Y2ZnGeO6 (space group R3) by SevenNet-0 (machine-learned potential) → compression modulus 115 GPa
tetragonal Ba3Ti2S6 (space group No. 139), +1% equibiaxial strain in (001), other strain components zero by PBEsol → lowest optical-branch frequency at the BZ center (negative for an imaginary mode) 48.14 cm^-1
rhombohedral Cu3Si2 (space group No. 166) by r²SCAN+SOC → average DOS within approximately ±0.2 eV of the Fermi level 0.250 states/eV per atom
LiSr2AgO4 (space group P4/mmm), +3% uniaxial strain along [001] by r2SCAN → total energy per atom referenced to zero strain 6.048 meV atom⁻¹, uniaxial stress (tension positive) 4.609 GPa
orthorhombic WPdPt (space group No. 63), ε_biax = +2.4% in the (100) plane by EAM (force field) → lowest optical-branch frequency at the BZ center (negative for an imaginary mode) 34.38 cm^-1
trigonal CsSrInBr6 (space group No. 149) by r2SCAN → lowest optical-branch frequency at the BZ center (negative for an imaginary mode) 11.22 cm^-1, ⟨ε_∞⟩ 2.673, n_∞ (orientational average) 1.635, birefringence n_∥ − n_⊥ relative to the optic axis -0.077
CoPt2Sn (space group P4/mmm), on the lattice of RhPt2Sn by MVS → average DOS within approximately ±0.2 eV of the Fermi level 1.012 states/eV per atom, average Fermi velocity 2.295 10⁵ m/s, spin polarization near the Fermi level -69.78 %, largest atomic spin magnetic moment 1.918 μB
rhombohedral VS2 (vanadium disulfide) (space group No. 166) by PBEsol+DMFT → largest screened d-shell local moment in the paramagnetic phase 0.409 μB, highest instantaneous on-site magnetic moment of the d electrons 1.827 μB, quasi-particle mass in units of the bare band mass 1.419
tetragonal Pt2Sn (space group No. 139) by TASK → calculated energy band gap 0.0 eV
monoclinic Al2Si2O7 (space group No. 12) by rigid-ion Morse (force field) (remark: doubtful: it relaxed to a cell whose proportions differ from the given one's by over 8%) → atomic volume 10 Å^3/atom
monoclinic Ba2Sr2AsSbI2 (space group No. 10) by r2SCAN → atomic volume 42 Å^3/atom
tetragonal GeSi2 (space group No. 119), -1.2% strain applied along the [001] axis by GFN1-xTB (tight binding) → total energy per atom referenced to zero strain 0.812 meV atom⁻¹, uniaxial stress (tension positive) -0.940 GPa
rhombohedral Ba2OsBiO6 (space group No. 148), under an applied pressure of 6 GPa by HSE06 (remark: not the ground state) → net magnetization 0.3 Bohr magnetons per atom
tetragonal ScRhPt2 (space group No. 123) by TM → average DOS within approximately ±0.2 eV of the Fermi level 0.799 states/eV per atom, average Fermi velocity 4.324 10⁵ m/s
orthorhombic YCoAl2 (space group No. 63), at the lattice parameters of YPdAl2 by r2SCAN → average nearest-neighbor distance ⟨d_NN⟩ 2.538 angstrom, average distance from the Co site to its 9 nearest neighbors 2.703 angstrom
tetragonal Ru2CuAl (space group No. 99) by HSE06 → formation energy from the elements -0.2 eV atom⁻¹